r²SCAN+rVV10 gives Y3SiTe2 (001) (#71) a work function of 3.19 eV.

DFT (r2SCAN) gives Pd3Cu5 (111) (#65) (remark: perhaps lowered by a distortion) a surface energy of 1.68 J/m².

hybrid DFT (HSE06) gives GeSi7 (P-43m) a computed band gap of 0.95 eV.

hybrid DFT (HSE06) predicts that spinel MgCr2O4 has a largest atomic moment of 2.46 μB, a magnetisation of 0.00 T and a lead of parallel spins over the best other order of -32 meV per magnetic atom. As measured, it has an ordered moment of 2.63 μB (for Cr, 4.2 K).

r²SCAN+rVV10 predicts that BiSb3S6 (#11) has an energy of formation of -0.35 eV per atom.

r²SCAN+rVV10 predicts that the (118) surface of Zn5TeSe4 (I-4m2) has a surface energy of 0.63 J/m².

r²SCAN+U+rVV10 gives Rb3CoI5 (#62) a volume of 42.1 Å³ per atom.

DFT (r2SCAN) predicts that Ba2AuBi (#225) has a volume of 36.4 Å³ per atom.

DFT (r2SCAN) predicts that FeUO4 (111) (#60) has a surface energy of 1.04 J/m².

DFT (r2SCAN) predicts that tetragonal LiBO2 has a net moment of 0.00 μB per atom.

DFT (r2SCAN) predicts that Sr3Ni2H9 (105) (#139) has a work function of 3.28 eV.

DFT (r2SCAN) predicts that 2H-CuFeO2 has an energy of formation of -1.22 eV per atom. Experiment gives CuFeO2 (α) a formation enthalpy of -513 kJ/mol (298 K).